First-principles data

An O atom (bonded to 2 In and 1 Ga at 1.83 to 2.16 Å) in a-InGaZnO (In:Ga:Zn = 2:1:3) (quenched structure 5, no defects) was studied in LAK on r2SCAN geometries (remark: such values missed their lab check; a learned potential made the glass), where its electric quadrupole coupling constant C_Q of the O-17 nucleus equals 3.52 MHz. An O atom (bonded to 2 Ga and 1 Zn; 3.68 Å from the defect) at interstitial H (charge -1; as a hydroxyl; nearest metals Ga at 2.5 Å, Zn at 2.6 Å, Ga at 2.7 Å, Zn at 2.7 Å and Zn at 2.9 Å) in a-Ga-Zn-O (cation ratio Ga:Zn = 2:1) was studied in HSE06 on r2SCAN geometries (remark: such values missed their lab check; a learned potential made the glass; metals trap two of the electrons; includes a lasting rearrangement of the glass; the sign means little, as η is near 1), where its electric quadrupole coupling constant C_Q of the O-17 nucleus equals 3.62 MHz.